{"compound": "NiAlO3 (nickel aluminum oxide)", "space_group": "No. 148", "method": "DFT-r2SCAN", "density of electronic states g(E) within roughly 0.2 eV on either side of the Fermi level [states/eV per atom]": 0.410, "spin polarization near EF [%]": 100, "max. atomic spin moment ms [Bohr magnetons]": 1.010}
{"compound": "Ca3AuAl3Ge2", "space_group": "P-62m", "method": "DFT-r2SCAN", "density of electronic states g(E) within roughly 0.2 eV on either side of the Fermi level [states/eV per atom]": 0.138}
{"compound": "SrCuZn2In", "space_group": "Imm2", "system": "on the lattice of SrAgZn2In", "method": "DFT (LDA)", "density of electronic states g(E) within roughly 0.2 eV on either side of the Fermi level [states/eV per atom]": 0.575}
{"compound": "Sc-Zr-Ni compound ScZrNi2", "space_group": "No. 38", "method": "WC", "density of electronic states g(E) within roughly 0.2 eV on either side of the Fermi level [states/eV per atom]": 0.723, "average Fermi velocity [10⁵ m/s]": 3.181}
{"compound": "V-Zn compound VZn", "space_group": "No. 11", "method": "DFT-HSE06", "density of electronic states g(E) within roughly 0.2 eV on either side of the Fermi level [states/eV per atom]": 0.616}
{"compound": "Zr4InC2Se", "space_group": "P-6m2", "method": "r²SCAN+rVV10", "density of electronic states g(E) within roughly 0.2 eV on either side of the Fermi level [states/eV per atom]": 0.198}
{"compound": "SrZnGaGe2 (strontium zinc gallium germanide)", "space_group": "No. 119", "system": "lattice parameters set to SrMgGaGe2 values", "method": "optB86b-vdW", "density of electronic states g(E) within roughly 0.2 eV on either side of the Fermi level [states/eV per atom]": 0.365}
{"compound": "Li3YSb2", "space_group": "P-3m1", "method": "mBEEF", "density of electronic states g(E) within roughly 0.2 eV on either side of the Fermi level [states/eV per atom]": 0.038}
{"compound": "La-Cu-Zn compound LaCu2Zn2", "space_group": "No. 139", "system": "+3% (110) biaxial strain, out-of-plane dimension fixed", "method": "BEEF-vdW", "density of electronic states g(E) within roughly 0.2 eV on either side of the Fermi level [states/eV per atom]": 0.700, "strain energy [meV/atom]": 14.12, "mean in-plane normal stress in the tension-positive convention [GPa]": 3.696}
{"compound": "Sc3SeTe2", "space_group": "No. 71", "method": "rMS-RPBEl", "density of electronic states g(E) within roughly 0.2 eV on either side of the Fermi level [states/eV per atom]": 0.638}
{"compound": "Mn2B2Si", "space_group": "No. 65", "method": "DFT-HSE06", "density of electronic states g(E) within roughly 0.2 eV on either side of the Fermi level [states/eV per atom]": 0.184}
{"compound": "TaPd5", "space_group": "Cmmm", "system": "+0.8% biaxial strain in the (010) plane", "method": "WC", "density of electronic states g(E) within roughly 0.2 eV on either side of the Fermi level [states/eV per atom]": 0.530}